{"compound": "SrSi2-type barium disilicide", "system": "Te_Si defect, 1 out of 16", "method": "vdW-DF3-opt1", "ΔE_sub [eV]": 0.0}
{"compound": "Li2HCl", "space_group": "R-3m, #166", "method": "r²SCAN+D3(BJ)", "conduction-band effective mass [m_0]": 0.48}
{"compound": "BaYAg2", "space_group": "P4/mmm", "system": "(110) surface, 8.0 Å film", "method": "MS-PBEl", "remark": "doubtful: it includes the strain energy of another functional's geometry", "surface energy per unit area [J/m2]": 0.6}
{"compound": "scandium monosulfide (ScS)", "space_group": "P63/mmc, #194", "method": "PBEsol", "density of states within about 0.4 eV of the Fermi energy [states/eV per atom]": 0.400}
{"compound": "La3CeCu2O8", "space_group": "Amm2", "method": "MS-B86bl", "remark": "doubtful", "density of states within about 0.4 eV of the Fermi energy [states/eV per atom]": 0.453}
{"compound": "KHS", "space_group": "Pmc21", "method": "DD-RSH-CAM", "computed largest energy gap near the Fermi level [eV]": 6.356, "computed HOMO-LUMO gap [eV]": 6.356}
{"compound": "Ca4Pb6As6O24BrCl", "space_group": "P-3, #147", "method": "MACE-MPA-0 (machine-learned potential)", "Hill shear modulus [GPa]": 26.64, "Young's modulus E in the Hill approximation [GPa]": 69.32, "Γ-point frequency of the computational cell's topmost phonon branch [cm⁻¹]": 851.9, "mixing enthalpy with respect to P63/m Ca2Pb3As3O12Cl and P63/m Ca2Pb3As3O12Br [meV per atom]": -0.044, "νH": 0.301, "longitudinal sound velocity vl (polycrystalline) [km s⁻¹]": 4.030}
{"compound": "CsNaPH", "space_group": "P3m1, #156", "system": "Mg_Na defect, 1 out of 9", "method": "PBEsol", "total magnetic moment per cell [μ_B]": 0.926}
{"compound": "intermetallic Sc6PtCu5(010) surface", "space_group": "Cmmm, #65", "system": "13.6 Å thick film", "method": "PBEsol", "density of states within about 0.2 eV of the Fermi energy [states/eV per atom]": 0.814}
{"compound": "Ag5Se (silver selenide)", "space_group": "P-62m, #189", "system": "v_Se^{×} defect, silver-rich, 36 atoms/cell", "method": "r²SCAN", "remark": "doubtful", "formation energy [eV]": 0.8}
{"compound": "intermetallic NbPd5", "space_group": "C2/m, #12", "system": "Pt_Pd defect (site 2 of 3), with 20% platinum", "method": "r²SCAN", "a-axis lattice constant [Å]": 4.827, "lattice parameter b [Å]": 8.375, "unit cell dimension c [Å]": 4.799, "avg. dopant–NN distance (12 neighbors) [Å]": 2.785, "atomic volume change ΔΩ/Ω0 [%]": 0.517}
{"compound": "HfTi3Cu2", "space_group": "P4mm", "system": "(110) surface, 6.3 Å film", "method": "HSE06", "density of states within about 0.2 eV of the Fermi energy [states/eV per atom]": 0.938}